Computed values

compound, space group, functional, result
Co2MnO4, I-4, r2SCAN+U, ΔEf -1.31 eV atom⁻¹
La2MnAlO6, "I4/m, #87", PBE, calculated density 6.47 g/cm3; ΔE vs. competing phases 44 meV/atom; cohesive energy (E_coh) 6.35 eV atom⁻¹